First-principles data

With r²SCAN, we obtain for a dilute Au impurity in HfTa5C5 in C2/m a heat of solution of Au of 3.27 eV, a heat of solution of Au at saturation of 3.44 eV and a change of volume by one atom of Au of 4.1 Å³. With r²SCAN, we obtain for a dilute Au impurity in Ti2SiC MAX phase a heat of solution of Au of 0.34 eV, a heat of solution of Au at saturation of 0.53 eV and a change of volume by one atom of Au of 6.8 Å³. Calculations on a dilute Au impurity in HfTa2N in P4/nmm with r²SCAN yield a heat of solution of Au of 0.26 eV, a heat of solution of Au at saturation of 0.86 eV and a change of volume by one atom of Au of -2.2 Å³. With r²SCAN, we obtain for a dilute Au solute in Ti4GeSi3 in P21/m a heat of solution of Au of 1.05 eV, a heat of solution of Au at saturation of 1.12 eV and a change of volume by one atom of Au of 8.4 Å³. Calculations on a dilute Au solute in W2C in P-31m with r²SCAN yield a heat of solution of Au of 2.61 eV, a heat of solution of Au at saturation of 2.61 eV and a change of volume by one atom of Au of 4.1 Å³. With r²SCAN, we obtain for a dilute Au solute in TaRu3 in Pm-3m a heat of solution of Au of -0.08 eV, a heat of solution of Au at saturation of -0.08 eV and a change of volume by one atom of Au of 2.7 Å³. Calculations on a dilute Au impurity in CsCl-type RuSi with r²SCAN yield a heat of solution of Au of 1.49 eV, a heat of solution of Au at saturation of 1.49 eV and a change of volume by one atom of Au of 6.9 Å³. Calculations on a dilute Au impurity in Ti4AgC3 in P63/mmc with r²SCAN yield a heat of solution of Au of -0.93 eV, a heat of solution of Au at saturation of -0.04 eV and a change of volume by one atom of Au of -1.8 Å³. Calculations on a dilute Au impurity in ZnZr8N4 in I4/m with r²SCAN yield a heat of solution of Au of -1.39 eV, a heat of solution of Au at saturation of -0.01 eV and a change of volume by one atom of Au of -1.3 Å³.